corundum (aluminum oxide), V$_{Al}$ center, charge -2, spin 1/2, about C1 symmetry, nucleus: Al with 6 O at 1.91 to 1.93 Å, part of the defect, 3.76 Å from the atom with the most spin by PBEsol on HSE06 geometries => quadrupole coupling eQVzz/h of ²⁷Al 3.67 MHz, net spin on the atom (in its Voronoi cell) 0.000 electrons
AlN (aluminum nitride), Si$_{N}$ center, charge 0, spin 1/2, about C1 symmetry, nucleus: Al with 3 N at 1.86 to 1.89 Å and 1 Si at 2.27 Å, 2.27 Å from the atom with the most spin by r2SCAN on HSE06 geometries => quadrupole coupling eQVzz/h of ²⁷Al 5.33 MHz, net spin on the atom (in its Voronoi cell) 0.118 electrons